| Formula | Symmetry | System | Functional | Result |
|---|---|---|---|---|
| BaPdGa3 | I4mm | - | DFT-PBEsol | enthalpy of formation -0.59 eV atom⁻¹ |
| FeCo3Pt2 | No. 10 | - | DFT-r2SCAN | magnetic moment 1.61 Bohr magnetons per atom |
| MgZn3STe3 | No. 38 | - | PET-OMat-S (machine-learned potential) | min. optical phonon freq. at Γ (imag. as negative) 31.52 cm⁻¹ |
| SrPdAg4 | No. 187 | -2% biaxial strain in the (10-10) plane | DFT-r2SCAN | c-axis lattice parameter 4.478 Å; crystal density 8.474 g/cm³; average distance from each atom to its closest neighbor 2.828 Å; shortest Sr–neighbor distance in the first coordination shell 3.202 Å; d_max from Sr to its first coordination shell 3.629 Å; lattice strain Δd/d_0 of the (10-10) planes 2.165 % |